DFT results

CaPtGe [P-62m], (10-10) surface, 12.1 Å film
functional: rev-vdW-DF2
workfunction: 3.0 eV